DFT results

1. LaMnFeSi2 (space group I-4m2): PBEsol+DMFT largest lasting moment of a d shell in the paramagnet 2.718 μB, largest instantaneous moment of a d shell 3.096 μB
2. V2Fe3Al, (101) thin film, ≈11-Å-thick layer, film plane {310} in the underlying cubic frame, outermost Fe exchanged for Co: PBEsol+DMFT largest lasting moment of a d shell in the paramagnet 0.411 μB, largest instantaneous moment of a d shell 1.954 μB, mass enhancement of the quasiparticles 1.512
3. Sc5CoGa4 (space group P4/mmm), (110)-oriented surface, 4.5 Å slab: PBEsol+DMFT largest lasting moment of a d shell in the paramagnet 0.258 μB, largest instantaneous moment of a d shell 1.473 μB, mass enhancement of the quasiparticles 1.088
4. CoWP2 (space group P63/mmc): PBEsol+DMFT largest lasting moment of a d shell in the paramagnet 0.068 μB, largest instantaneous moment of a d shell 1.313 μB
5. Mn2PtNi9 (space group P-3m1), (0001) surface, 12.3 Å film: PBEsol+DMFT largest lasting moment of a d shell in the paramagnet 3.951 μB, largest instantaneous moment of a d shell 4.034 μB
6. Pd2MnTe4 (space group I41/amd): PBEsol+DMFT largest lasting moment of a d shell in the paramagnet 3.277 μB, largest instantaneous moment of a d shell 3.507 μB
7. FeCoPt (space group I4mm), (100)-oriented surface, 4.0 Å slab: PBEsol+DMFT largest lasting moment of a d shell in the paramagnet 2.795 μB, largest instantaneous moment of a d shell 2.935 μB
8. CuAu-I-type PtMn: PBEsol+DMFT largest lasting moment of a d shell in the paramagnet 3.768 μB, largest instantaneous moment of a d shell 3.898 μB
9. ZrVSe4 (space group P2/m): PBEsol+DMFT largest lasting moment of a d shell in the paramagnet 1.105 μB, largest instantaneous moment of a d shell 2.032 μB
10. PdNi5 (space group P-62m): PBEsol+DMFT largest lasting moment of a d shell in the paramagnet 0.403 μB, largest instantaneous moment of a d shell 1.044 μB, mass enhancement of the quasiparticles 2.498
11. Fe4PtNi, (110) film, about 8 Å thick (on the ordered crystal's own axes), with Co for the outermost Fe: PBEsol+DMFT largest lasting moment of a d shell in the paramagnet 2.281 μB, largest instantaneous moment of a d shell 2.628 μB
12. BaMg2MnSe4 (space group P21/m), neutral Se vacancy (next to 4 Mg), 32-atom cell: PBEsol+DMFT largest lasting moment of a d shell in the paramagnet 4.691 μB, largest instantaneous moment of a d shell 4.725 μB
13. Y8FeSb3Te4 (space group R-3m): PBEsol+DMFT largest lasting moment of a d shell in the paramagnet 0.263 μB, largest instantaneous moment of a d shell 1.754 μB, mass enhancement of the quasiparticles 1.055
14. DyNiSb2 (space group P4/nmm): PBEsol+DMFT largest lasting moment of a d shell in the paramagnet 0.076 μB, largest instantaneous moment of a d shell 0.954 μB, mass enhancement of the quasiparticles 1.172
15. La4Ir3RhAu2 (space group Cm): PBEsol+DMFT largest lasting moment of a d shell in the paramagnet 0.034 μB, largest instantaneous moment of a d shell 1.196 μB, mass enhancement of the quasiparticles 1.017
16. LaCoSnN (space group P4/nmm): PBEsol+DMFT largest lasting moment of a d shell in the paramagnet 0.422 μB, largest instantaneous moment of a d shell 1.415 μB, mass enhancement of the quasiparticles 1.653